Simulation summary

At the DFT (PBEsol) level, CuKS in Cmcm, orthorhombic shows an atomic volume of 21.0 Å³/atom. According to r2SCAN+D3(BJ)-ATM+SOC, Ti3InN in Pm-3m (+1% biaxial strain in the (001) plane) has an atomic volume of 14.5 Å³/atom. At the DFT (PBEsol) level, AgCu3K4 in Pmm2, orthorhombic shows an atomic volume of 31.6 Å³/atom. According to PET-OMAD-S (machine-learned potential), In4PAsSb2 in R3m has an atomic volume of 30.6 Å³/atom. According to r2SCAN meta-GGA, SnHg2SiAs4 in I-4, tetragonal (+2% (001) biaxial strain) has an atomic volume of 26.7 Å³/atom. At the MACE-MPA-0 (machine-learned potential) level, TlPbCsCl6 in P312, trigonal (+2% (11-20) biaxial strain) shows an atomic volume of 42.2 Å³/atom. At the HSE06 hybrid DFT level, HfSi2GeSe8 in Cmm2, orthorhombic shows an atomic volume of 22.9 Å³/atom. According to PET-OMAD-S (machine-learned potential), NbTaIn2O8 in P2, monoclinic (-0.75% (010) biaxial strain) has an atomic volume of 12.0 Å³/atom.